[HSE06+D3(BJ)] PdNb2Te6 (#12): theoretical band gap = 0.00 eV
[DFT (PBEsol)] Hf3ZrN2 (#164), F_{N} defect (next to 6 Hf), sublattice concentration 1/12: density of states within about 0.4 eV of the Fermi level = 0.639 states/eV per atom
[MACE-MPA-0 (machine-learned potential)] Nb3S4 (P63/m), Rh substituting for Nb, 1 in 12: substitution energy = 2.24 eV
[M08-SO] Cs2AgCoI2Cl4 (C2/m): theoretical band gap = 4.55 eV
[r²SCAN+SOC] La2Pt4AlGe3 (#115): density of states within about 0.4 eV of the Fermi level = 0.521 states/eV per atom
[HSE06 hybrid DFT] CuGaW2O8 (#15), Sn_{Ga} defect, sublattice concentration 1/4: substitution energy = 2.33 eV
[r2SCAN meta-GGA] (11-20)-oriented GaAl3P3As surface (#156), 7.8 Å thick film: ionization energy = 5.93 eV
[DFT-LDA] Sn3Ge5Si4 (Pm), B substituting for Si (next to 3 Ge and 1 Si), 12.5% B: density of states within about 0.4 eV of the Fermi level = 0.130 states/eV per atom
[r2SCAN meta-GGA] Fe10Co12AlIn (#12): density = 8.286 g/cm³, mean distance to the nearest neighbour = 2.425 Å, lattice constant a = 7.015 Å, lattice constant b = 12.15 Å, lattice constant c = 7.026 Å, β of the conventional cell = 109.6 °
[HSE06 hybrid DFT] fergusonite CaMoO4, Sc_{Mo} defect, sublattice concentration 1/4: lattice constant a = 5.298 Å, lattice constant c = 11.46 Å, mean distance from the doped site to its 4 nearest neighbours = 2.006 Å, change in volume per atom = 2.167 %
[DFT (PBEsol)] Pb3Sn3SeTe5 (#10): theoretical band gap = 0.00 eV
[r2SCAN meta-GGA] Pb2AuI7 (P-1), (100) surface, 17.3 Å film: electron affinity = 5.04 eV
[HSEsol] (100)-oriented VPd2NiGe2 surface (#11), 18.6 Å thick film: theoretical band gap = 0.00 eV
[PBE0] KTbS2 (#166): theoretical gap between filled and empty levels = 3.719 eV, largest spin moment on one atom = 5.987 μB
[DFT (PBEsol)] rhombohedral perovskite LaCuO3, As_{Cu} defect, sublattice concentration 1/8 (remark: doubtful): substitution energy = -3.15 eV
[r2SCAN meta-GGA] BaV2F6 (P-31m), (11-20) surface, 11.0 Å film (remark: not the ground state): magnetic moment = 0.67 μB per atom
[MS-PBEl] TaAu2Cu (P4mm), (110) surface, 4.1 Å film: density of states within about 0.2 eV of the Fermi level = 0.795 states/eV per atom
[PBEsol+DMFT] (100)-oriented LuCo2Ge2 surface (#139), 5.8 Å thick film: largest lasting moment of a d shell in the paramagnet = 0.342 μB, largest instantaneous moment of a d shell = 1.420 μB, mass enhancement of the quasiparticles = 1.448
[r2SCAN meta-GGA] AgInSe2 (#12): density of states within about 0.4 eV of the Fermi level = 0.276 states/eV per atom
[HSEsol] (10-10)-oriented ZrPd4Al3 surface (#166), 6.3 Å thick film: work function = 3.95 eV
[DFT (PBEsol)] Sr2Cu2SSeF2 (P4mm) (remark: doubtful): hole mass (harmonic mean over directions) = 0.713 m_e
[revTPSS] (010)-oriented LaAlO3 surface (#15), 9.8 Å thick film: electron affinity = 2.17 eV
[HSE06 hybrid DFT] NbNi7 (#187), V_{Ni}⁰ defect (site 3 of 3), 24-atom supercell, Nb-rich conditions (remark: doubtful: it includes the strain energy of another functional's geometry): formation energy = 1.50 eV
[r2SCAN meta-GGA] B1 PbTe, Sn_{Pb} defect, sublattice concentration 1/16: theoretical widest gap near the Fermi level = 0.830 eV, theoretical gap between filled and empty levels = 0.830 eV; vs lab value: undoped PbTe (Fm-3m): band gap = 0.32 eV (direct)
[DFT (PBEsol)] NbRhCo4 (#216), Co_{Rh}⁰ defect, supercell size: 24 atoms, reference: pure elements: formation energy = 0.61 eV
[PET-OMat-S (machine-learned potential)] Pd7AlGe2 (I4/mmm), Ga substituting for Ge, 1 in 6: substitution energy = -0.07 eV
[HSEsol] (010)-oriented MnNi5 surface (#65), 20.9 Å thick film (remark: doubtful): work function = 4.17 eV
[r2SCAN meta-GGA] Ti2PBi (#194), Bi_{P}⁰ defect, 32-atom supercell: density of states within about 0.4 eV of the Fermi level = 0.505 states/eV per atom
[r2SCAN meta-GGA] Sr3Ir2Ga4 (C2/m), Ba substituting for Sr (15-fold site), 1 in 12: density of states within about 0.4 eV of the Fermi level = 0.550 states/eV per atom
[GFN1-xTB (tight binding)] W3MoSSe7 (#6), V_{Se}⁰ defect (site 4 of 7), 24-atom supercell (remark: doubtful: it relaxed to a cell whose proportions differ from the given one's by over 8%): theoretical widest gap near the Fermi level = 0.396 eV, theoretical gap between filled and empty levels = 0.396 eV
[r2SCAN meta-GGA] CoTeBr (#12), atomically thin sheet, 1 layer thick: electron affinity = 4.35 eV
[HSE06 hybrid DFT] double perovskite Ba2CdWO6 (Fm-3m): theoretical widest gap near the Fermi level = 4.368 eV, theoretical gap between filled and empty levels = 4.368 eV